Computed values

PET-OMAD-S (machine-learned potential) run on HgPb2Sn2Te5 (Imm2) (remark: without LO-TO splitting) finished: highest Γ-point phonon frequency = 116 cm-1
DFT-HSE06 run on calcium indate (Cmcm), biaxially strained by +1% in the (100) plane (remark: without LO-TO splitting) finished: highest Γ-point phonon frequency = 621 cm-1